Crystal, Space group, Method, Result
Co5AuS8, #216, r2SCAN, "intraband plasma frequency 1.79 eV; vF,rms 2.57 ×10⁵ m/s; figure of merit ρ0λ 42.0 ×10⁻¹⁶ Ω m²; current spin polarization 100 %"
Li2Cu2HfTe4, #12, r2SCAN+rVV10, "intraband plasma frequency 1.10 eV; vF,rms 3.21 ×10⁵ m/s; figure of merit ρ0λ 137 ×10⁻¹⁶ Ω m²; smallest principal plasma frequency 0.44 eV; maximum plasma frequency 1.63 eV; ρλ along the most favorable axis 66.5 ×10⁻¹⁶ Ω m²"
V5MnFe6, #65, r2SCAN, "intraband plasma frequency 3.74 eV; vF,rms 3.14 ×10⁵ m/s; figure of merit ρ0λ 11.9 ×10⁻¹⁶ Ω m²; smallest principal plasma frequency 3.63 eV; maximum plasma frequency 3.84 eV; ρλ along the most favorable axis 11.2 ×10⁻¹⁶ Ω m²"
Ni12GeB5, #71, r2SCAN, "intraband plasma frequency 2.76 eV; vF,rms 2.28 ×10⁵ m/s; figure of merit ρ0λ 16.0 ×10⁻¹⁶ Ω m²; smallest principal plasma frequency 2.53 eV; maximum plasma frequency 3.12 eV; ρλ along the most favorable axis 12.7 ×10⁻¹⁶ Ω m²"
Y6RuCu5, #65, r2SCAN, "intraband plasma frequency 4.18 eV; vF,rms 4.52 ×10⁵ m/s; figure of merit ρ0λ 13.4 ×10⁻¹⁶ Ω m²; smallest principal plasma frequency 4.03 eV; maximum plasma frequency 4.31 eV; ρλ along the most favorable axis 12.6 ×10⁻¹⁶ Ω m²"
MgTiIn, #59, r2SCAN, "intraband plasma frequency 2.82 eV; vF,rms 3.87 ×10⁵ m/s; figure of merit ρ0λ 27.2 ×10⁻¹⁶ Ω m²; smallest principal plasma frequency 1.89 eV; maximum plasma frequency 3.25 eV; ρλ along the most favorable axis 21.5 ×10⁻¹⁶ Ω m²"
Sc3Sb, #59, r2SCAN, "intraband plasma frequency 2.51 eV; vF,rms 3.04 ×10⁵ m/s; figure of merit ρ0λ 24.6 ×10⁻¹⁶ Ω m²; smallest principal plasma frequency 1.55 eV; maximum plasma frequency 3.66 eV; ρλ along the most favorable axis 11.6 ×10⁻¹⁶ Ω m²"
ordered ScIn0.2Ga0.8, #123, r2SCAN, "intraband plasma frequency 3.04 eV; vF,rms 4.29 ×10⁵ m/s; figure of merit ρ0λ 28.2 ×10⁻¹⁶ Ω m²; smallest principal plasma frequency 2.01 eV; maximum plasma frequency 3.44 eV; ρλ along the most favorable axis 22.3 ×10⁻¹⁶ Ω m²"
Gd10Si8O3, #191, r2SCAN, "intraband plasma frequency 2.13 eV; vF,rms 3.64 ×10⁵ m/s; figure of merit ρ0λ 42.5 ×10⁻¹⁶ Ω m²; smallest principal plasma frequency 1.70 eV; maximum plasma frequency 2.80 eV; ρλ along the most favorable axis 26.7 ×10⁻¹⁶ Ω m²"
SrLaZn4, Pmmm, r2SCAN, "intraband plasma frequency 4.17 eV; vF,rms 4.25 ×10⁵ m/s; figure of merit ρ0λ 13.3 ×10⁻¹⁶ Ω m²; smallest principal plasma frequency 3.82 eV; maximum plasma frequency 4.73 eV; ρλ along the most favorable axis 10.2 ×10⁻¹⁶ Ω m²"
Sr2Cu2Au, #12, r2SCAN, "intraband plasma frequency 3.42 eV; vF,rms 5.12 ×10⁵ m/s; figure of merit ρ0λ 23.6 ×10⁻¹⁶ Ω m²; smallest principal plasma frequency 3.18 eV; maximum plasma frequency 3.70 eV; ρλ along the most favorable axis 21.0 ×10⁻¹⁶ Ω m²"
Au8InSb2, #2, r2SCAN, "intraband plasma frequency 4.24 eV; vF,rms 6.81 ×10⁵ m/s; figure of merit ρ0λ 20.2 ×10⁻¹⁶ Ω m²; smallest principal plasma frequency 3.70 eV; maximum plasma frequency 4.51 eV; ρλ along the most favorable axis 18.1 ×10⁻¹⁶ Ω m²"
GdNi2P2, #139, r2SCAN, "intraband plasma frequency 3.97 eV; vF,rms 5.16 ×10⁵ m/s; figure of merit ρ0λ 16.6 ×10⁻¹⁶ Ω m²; smallest principal plasma frequency 3.85 eV; maximum plasma frequency 4.21 eV; ρλ along the most favorable axis 14.6 ×10⁻¹⁶ Ω m²"
NbPt3, Pmmn, r2SCAN, "intraband plasma frequency 3.74 eV; vF,rms 3.82 ×10⁵ m/s; figure of merit ρ0λ 15.2 ×10⁻¹⁶ Ω m²; smallest principal plasma frequency 2.77 eV; maximum plasma frequency 4.17 eV; ρλ along the most favorable axis 12.0 ×10⁻¹⁶ Ω m²"
Sr2NiSn8, #123, r2SCAN, "intraband plasma frequency 3.96 eV; vF,rms 6.38 ×10⁵ m/s; figure of merit ρ0λ 22.0 ×10⁻¹⁶ Ω m²; smallest principal plasma frequency 3.95 eV; maximum plasma frequency 3.96 eV; ρλ along the most favorable axis 21.2 ×10⁻¹⁶ Ω m²"
LaIrAuSn2, #129, r2SCAN, "intraband plasma frequency 4.53 eV; vF,rms 6.01 ×10⁵ m/s; figure of merit ρ0λ 15.2 ×10⁻¹⁶ Ω m²; smallest principal plasma frequency 3.14 eV; maximum plasma frequency 5.08 eV; ρλ along the most favorable axis 12.5 ×10⁻¹⁶ Ω m²"
SnVTe4, #12, r2SCAN+rVV10, "intraband plasma frequency 2.18 eV; vF,rms 3.46 ×10⁵ m/s; figure of merit ρ0λ 38.4 ×10⁻¹⁶ Ω m²; smallest principal plasma frequency 1.31 eV; maximum plasma frequency 3.06 eV; ρλ along the most favorable axis 21.0 ×10⁻¹⁶ Ω m²"
Sc2Pt2Si3, #63, r2SCAN, "intraband plasma frequency 2.48 eV; vF,rms 3.17 ×10⁵ m/s; figure of merit ρ0λ 29.0 ×10⁻¹⁶ Ω m²; smallest principal plasma frequency 1.82 eV; maximum plasma frequency 3.06 eV; ρλ along the most favorable axis 20.3 ×10⁻¹⁶ Ω m²"
Hf6Pd7Ga16, #225, r2SCAN, "intraband plasma frequency 2.51 eV; vF,rms 5.29 ×10⁵ m/s; figure of merit ρ0λ 43.8 ×10⁻¹⁶ Ω m²"
TaVC, #156, r2SCAN, "intraband plasma frequency 2.97 eV; vF,rms 3.81 ×10⁵ m/s; figure of merit ρ0λ 23.2 ×10⁻¹⁶ Ω m²; smallest principal plasma frequency 2.88 eV; maximum plasma frequency 3.15 eV; ρλ along the most favorable axis 21.0 ×10⁻¹⁶ Ω m²"
CeAs2P3, P21/m, r2SCAN, "intraband plasma frequency 0.42 eV; vF,rms 1.96 ×10⁵ m/s; figure of merit ρ0λ 583 ×10⁻¹⁶ Ω m²; smallest principal plasma frequency 0.28 eV; maximum plasma frequency 0.49 eV; ρλ along the most favorable axis 457 ×10⁻¹⁶ Ω m²"
PrIr2B2, #70, r2SCAN, "intraband plasma frequency 3.87 eV; vF,rms 4.55 ×10⁵ m/s; figure of merit ρ0λ 16.3 ×10⁻¹⁶ Ω m²; smallest principal plasma frequency 3.19 eV; maximum plasma frequency 4.74 eV; ρλ along the most favorable axis 11.7 ×10⁻¹⁶ Ω m²"
Sc2VNi9, #123, r2SCAN, "intraband plasma frequency 2.64 eV; vF,rms 2.88 ×10⁵ m/s; figure of merit ρ0λ 25.4 ×10⁻¹⁶ Ω m²; smallest principal plasma frequency 2.59 eV; maximum plasma frequency 2.66 eV; ρλ along the most favorable axis 25.2 ×10⁻¹⁶ Ω m²"
LaGaAl3, I4mm, r2SCAN, "intraband plasma frequency 5.07 eV; vF,rms 6.61 ×10⁵ m/s; figure of merit ρ0λ 13.4 ×10⁻¹⁶ Ω m²; smallest principal plasma frequency 4.74 eV; maximum plasma frequency 5.68 eV; ρλ along the most favorable axis 10.4 ×10⁻¹⁶ Ω m²"
HoNiSn, #189, r2SCAN, "intraband plasma frequency 2.96 eV; vF,rms 4.30 ×10⁵ m/s; figure of merit ρ0λ 24.8 ×10⁻¹⁶ Ω m²; smallest principal plasma frequency 2.47 eV; maximum plasma frequency 3.74 eV; ρλ along the most favorable axis 14.7 ×10⁻¹⁶ Ω m²"
ZrNiBN, #129, r2SCAN, "intraband plasma frequency 4.03 eV; vF,rms 4.18 ×10⁵ m/s; figure of merit ρ0λ 13.8 ×10⁻¹⁶ Ω m²; smallest principal plasma frequency 3.87 eV; maximum plasma frequency 4.33 eV; ρλ along the most favorable axis 11.1 ×10⁻¹⁶ Ω m²"
LaPtCuGa5, #44, r2SCAN, "intraband plasma frequency 4.42 eV; vF,rms 6.01 ×10⁵ m/s; figure of merit ρ0λ 16.4 ×10⁻¹⁶ Ω m²; smallest principal plasma frequency 3.97 eV; maximum plasma frequency 4.78 eV; ρλ along the most favorable axis 14.5 ×10⁻¹⁶ Ω m²"
AgZr2S4, #227, r2SCAN, "intraband plasma frequency 2.70 eV; vF,rms 3.36 ×10⁵ m/s; figure of merit ρ0λ 24.7 ×10⁻¹⁶ Ω m²"
Sc2MgZr, #99, r2SCAN, "intraband plasma frequency 1.95 eV; vF,rms 2.74 ×10⁵ m/s; figure of merit ρ0λ 38.1 ×10⁻¹⁶ Ω m²; smallest principal plasma frequency 0.36 eV; maximum plasma frequency 2.38 eV; ρλ along the most favorable axis 25.7 ×10⁻¹⁶ Ω m²"
Fe2Ni5Pt2, C2/m, r2SCAN, "intraband plasma frequency 5.45 eV; vF,rms 4.33 ×10⁵ m/s; figure of merit ρ0λ 9.41 ×10⁻¹⁶ Ω m²; smallest principal plasma frequency 4.69 eV; maximum plasma frequency 6.60 eV; ρλ along the most favorable axis 5.66 ×10⁻¹⁶ Ω m²"
Y4Ru3Pd, P4/mmm, r2SCAN, "intraband plasma frequency 5.25 eV; vF,rms 6.71 ×10⁵ m/s; figure of merit ρ0λ 12.9 ×10⁻¹⁶ Ω m²; smallest principal plasma frequency 5.12 eV; maximum plasma frequency 5.49 eV; ρλ along the most favorable axis 11.6 ×10⁻¹⁶ Ω m²"
Ti2MnSi3, #194, r2SCAN, "intraband plasma frequency 2.00 eV; vF,rms 1.85 ×10⁵ m/s; figure of merit ρ0λ 24.2 ×10⁻¹⁶ Ω m²; smallest principal plasma frequency 1.83 eV; maximum plasma frequency 2.32 eV; ρλ along the most favorable axis 19.0 ×10⁻¹⁶ Ω m²"